- rhombohedral Bi1 Hg2 O6 Sb1 [R-3]: PET-OMat-S (machine-learned potential) elastic constant C44 54.85 GPa, Poisson's ratio (Hill average) 0.325, longitudinal speed of sound in a polycrystal 4.423 km/s, transverse speed of sound in a polycrystal 2.253 km/s, elastic Debye temperature 307.3 K
- cubic O7 Si2 Y2 [Fd-3m]: HSE06 theoretical smallest direct gap 6.864 eV
- orthorhombic Mn1 Se2 Te2 Zn3 [Cmm2]: PBEsol (remark: not the ground state) transverse speed of sound in a polycrystal 1.925 km/s, elastic Debye temperature 217.8 K
- NiAs-type AlP [P63/mmc]: PET-OMAD-S (machine-learned potential) volume 15.9 Å³ per atom
- cubic Ir3Cd7 intermetallic [Im-3m], under biaxial strain of -1% in the (111) plane: r2SCAN volume 20.9 Å³ per atom
- orthorhombic Ag1 Cd1 Cu1 Se2 Si1 Te2 [Aem2]: r2SCAN volume 26.8 Å³ per atom
- orthorhombic As1 In1 O4 [C222_1]: PBEsol (remark: doubtful: it relaxed to a cell whose proportions differ from the given one's by over 8%) electron effective mass 0.38 electron masses
- orthorhombic Fe3CoPt2Ni2 intermetallic [Pmmm]: PBEsol formation energy -0.13 eV per atom
- Ni2GeO4 [Fd-3m], -1.5% uniaxial strain along [110]: HSE06 volume 9.9 Å³ per atom
- K5AgO2Se [P4/mmm], +2% uniaxial strain along [001], other dimensions held: PBEsol (remark: doubtful) hole mass (harmonic mean over directions) 2.164 m_e
- trigonal Nb3 S5 Se3 Sn1 [P3m1], at 1 GPa: r²SCAN+rVV10 theoretical band gap 0.00 eV
- orthorhombic Ge1 Hg1 S1 [Pmn2_1]: HSE06 theoretical band gap 0.00 eV